RPBE on r2SCAN+rVV10 geometries run on Mo/1H-WSe₂ monolayer with one upper-face Se monovacancy (one Mo atom, no substrate) (remark: the same calculation in r2SCAN+rVV10 missed its lab check; the top is a crossing of two electronic states) finished: energy at the top of the pass-through barrier, relative to the atom far from the sheet = 0.39 eV, transition-state energy for passing through the sheet, relative to an adatom on the pristine sheet = 0.64 eV
RPBE on r2SCAN+rVV10 geometries run on one Ag atom on freestanding graphene containing a 55-77 Stone-Wales defect (remark: the same calculation in r2SCAN+rVV10 missed its lab check; the atom heals the defect) finished: energy at the top of the pass-through barrier, relative to the atom far from the sheet = 6.07 eV, transition-state energy for passing through the sheet, relative to an adatom on the pristine sheet = 5.82 eV
rev-vdW-DF2 on r2SCAN+rVV10 geometries run on Ta single atom on free-standing 1L h-BN with a four-atom vacancy cluster (one N plus three neighbours) terminated by 6 H, one per rim atom (remark: the same calculation in r2SCAN+rVV10 missed its lab check) finished: energy at the top of the pass-through barrier, relative to the atom far from the sheet = -0.33 eV, transition-state energy for passing through the sheet, relative to an adatom on the pristine sheet = 0.33 eV
rev-vdW-DF2 on r2SCAN+rVV10 geometries run on one Ru adatom on unsupported graphene with a double vacancy whose 4 dangling bonds are each capped by one H (remark: the same calculation in r2SCAN+rVV10 missed its lab check) finished: energy at the top of the pass-through barrier, relative to the atom far from the sheet = -2.60 eV, transition-state energy for passing through the sheet, relative to an adatom on the pristine sheet = -0.77 eV
r2SCAN+rVV10 run on one Ti atom on free-standing monolayer 1H-MoTe2 with one Mo vacancy (remark: this method missed its lab check; the top is a crossing of two electronic states) finished: energy at the top of the pass-through barrier, relative to the atom far from the sheet = -3.87 eV, saddle-point energy for Ti permeation through the sheet, relative to bulk Ti = 1.00 eV, transition-state energy for passing through the sheet, relative to an adatom on the pristine sheet = -2.05 eV
r2SCAN+rVV10 run on Ta single atom on pristine 1H-phase MoTe₂ monolayer, free-standing (remark: this method missed its lab check; the top is a crossing of two electronic states) finished: energy at the top of the pass-through barrier, relative to the atom far from the sheet = -2.03 eV, saddle-point energy for Ta permeation through the sheet, relative to bulk Ta = 6.27 eV
r2SCAN+rVV10 run on single Re atom on S-deficient freestanding monolayer 1H-MoS₂, two neighbouring S atoms removed from the top surface (remark: this method missed its lab check; a second code binds it more weakly) finished: energy at the top of the pass-through barrier, relative to the atom far from the sheet = -1.76 eV
RPBE on r2SCAN+rVV10 geometries run on single Mo adatom on suspended graphene containing a divacancy with its 4 edge atoms alternately replaced by N and O (remark: the same calculation in r2SCAN+rVV10 missed its lab check) finished: energy at the top of the pass-through barrier, relative to the atom far from the sheet = -1.47 eV, transition-state energy for passing through the sheet, relative to an adatom on the pristine sheet = -1.64 eV
rev-vdW-DF2 on r2SCAN+rVV10 geometries run on single Ti atom on S-deficient freestanding monolayer 1T-PtS₂, with a closest pair of S atoms removed from the top and bottom surfaces (remark: the same calculation in r2SCAN+rVV10 missed its lab check; may not be converged; the empty opening is metastable) finished: energy at the top of the pass-through barrier, relative to the atom far from the sheet = -5.99 eV
HSE06+rVV10 on r2SCAN+rVV10 geometries run on Re single atom on pristine 1H-phase WS₂ monolayer, free-standing (remark: the same calculation in r2SCAN+rVV10 missed its lab check; a second code binds it more weakly) finished: energy at the top of the pass-through barrier, relative to the atom far from the sheet = 1.02 eV
r2SCAN+rVV10 run on one Hf atom on free-standing pristine monolayer 1H-MoSe2 (remark: this method missed its lab check; the top is a crossing of two electronic states; a lower path may be missing; the highest hop lies on one face, not in the crossing) finished: energy at the top of the pass-through barrier, relative to the atom far from the sheet = -2.01 eV, saddle-point energy for Hf permeation through the sheet, relative to bulk Hf = 4.67 eV
r2SCAN+rVV10 run on Ti single atom on a free-standing 1H-WSe₂ monolayer with a single O-for-Se substitution in the top Se layer (remark: this method missed its lab check) finished: energy at the top of the pass-through barrier, relative to the atom far from the sheet = -0.60 eV, saddle-point energy for Ti permeation through the sheet, relative to bulk Ti = 4.28 eV, transition-state energy for passing through the sheet, relative to an adatom on the pristine sheet = 0.95 eV